Calculated properties

HSE run on wurtzite ZnO, diffusion of interstitial Ti, charge state +4 (remark: In r2SCAN a form with the displaced host atom further from the guest, or the host further rearranged, lies up to 0.5 eV below the lowest compact form) finished: migration barrier (within the (0 0 1) plane) = 1.39 eV
HSE06 on a learned potential's paths run on BeTe (F-43m), migration of the Be vacancy, ion charge: 2, path: the easiest finished: migration barrier = 1.69 eV
HSE run on CdTe, Al migration by the vacancy mechanism, zinc-blende, on Cd's site, paired with a vacancy of Cd, charge -1 (remark: this method missed its lab check) finished: migration barrier (in all three dimensions) = 1.77 eV
r²SCAN run on monoclinic ZrO2, diffusion of O-site Cl via O vacancies, charge state +1 (remark: At the highest saddle the closed shell isn't the lowest electronic state; this method missed its lab check) finished: migration barrier (within the (1 0 0) plane) = 2.49 eV
RPA+ on r2SCAN's orbitals run on zircon-type HfSiO4, diffusion of interstitial N, charge state -3 (remark: this method missed its lab check) finished: migration barrier (along [0 1 0]) = 1.56 eV
RPA+ on r2SCAN's orbitals run on ZnS, B migration by the interstitial mechanism, zinc-blende, charge -1 (remark: this method missed its lab check) finished: migration barrier (in all three dimensions) = 0.68 eV
HSE06 on a learned potential's paths run on γ-Y2Si2O7 (P21/c), migration of the Y vacancy, ion charge: 3, path: the easiest finished: migration barrier = 1.66 eV
HSE run on 4H-SiC, diffusion of interstitial Ga, charge state +3 finished: migration barrier (within the (0 0 1) plane) = 1.65 eV
RPA+ on r2SCAN's orbitals run on θ-Al2O3, diffusion of interstitial P, charge state +5 (remark: r2SCAN's barrier changed by +0.41 eV from the smaller supercell to the larger, so it may not be converged in the cell's size; In r2SCAN a form with the displaced host atom further from the guest, or the host further rearranged, lies up to 0.6 eV below the lowest compact form; this method missed its lab check) finished: migration barrier (along [0 1 0]) = 3.02 eV
r2SCAN on a learned potential's paths run on rock-salt TiN (Fm-3m), N migration by the vacancy mechanism, path: the easiest finished: migration barrier = 3.67 eV
r²SCAN run on rutile SnO2, diffusion of interstitial N, charge state +1, unpaired electrons: 2 (remark: If the spin changes on the way, to 0 unpaired electrons, the barrier in r2SCAN could be as low as 1.06 eV; If the spin changes on the way, to 0 unpaired electrons, the barrier in HSE06 could be as low as 1.03 eV; this method missed its lab check) finished: migration barrier (along [1 -1 0]) = 1.34 eV
r²SCAN run on In2O3 (Ia-3), Fe migration by the vacancy mechanism, bixbyite, on In's site, paired with a vacancy of In, charge -3, unpaired electrons: 5 finished: migration barrier (in all three dimensions) = 1.87 eV, top of the highest hop in which the guest moves = 1.78 eV
RPA+ on r2SCAN's orbitals run on YF3, Cu migration by the interstitial mechanism, orthorhombic, charge +1 (remark: this method missed its lab check) finished: migration barrier (along [0 1 0]) = 0.72 eV
HSE06 on a learned potential's paths run on BaNiF4 (Cmc21), migration of the Ba vacancy, ion charge: 2, path: the easiest finished: migration barrier = 1.60 eV
r²SCAN run on zinc-blende BAs, diffusion of interstitial F, charge state +1 (remark: At the lowest form or the saddle a carrier is only weakly bound, and spreads over much of the supercell; The program warned of excitonic_instability at the lowest form or on the highest hop, so an electronic state may not be the lowest) finished: migration barrier (in all three dimensions) = 1.92 eV
r²SCAN run on BN (F-43m), Mg migration by the interstitial mechanism, zinc-blende, charge +2 finished: migration barrier (in all three dimensions) = 1.29 eV
RPA+ on HSE06's orbitals run on zinc-blende GaAs, diffusion of As-site S via As vacancies, charge state -2 (remark: The program warned of gap_may_close; this method missed its lab check) finished: migration barrier (in all three dimensions) = 3.08 eV
HSE run on rutile GeO2, diffusion of interstitial Ag, charge state +2, unpaired electrons: 1 (remark: this method missed its lab check) finished: migration barrier (along [0 0 1]) = 0.34 eV
r2SCAN on a learned potential's paths run on SrAu2Ge2 (I4/mmm), Au migration by the interstitial mechanism, path: the easiest finished: migration barrier = 0.25 eV
HSE06 on a learned potential's paths run on Sr2FeTaO6 (P21/c), migration of the Sr vacancy, ion charge: 2, path: the easiest finished: migration barrier = 3.27 eV
r²SCAN run on diamond-cubic C, diffusion of interstitial Au, charge state +1 finished: migration barrier (in all three dimensions) = 5.06 eV
HSE run on ordered zinc-blende Si0.5Ge0.5, diffusion of interstitial Sn, charge state +2 (remark: In r2SCAN, at the highest saddle, a mostly empty level lies below the host's valence edge, so the defect may not quite hold this charge there; At the highest saddle the closed shell isn't the lowest electronic state) finished: migration barrier (in all three dimensions) = 1.72 eV
HSE run on zircon-type ZrSiO4, diffusion of interstitial Mo, charge state +6 finished: migration barrier (along [0 0 1]) = 1.40 eV
r²SCAN run on fluorite-type CaF2, diffusion of interstitial Cu, charge state +1 finished: migration barrier (in all three dimensions) = 1.43 eV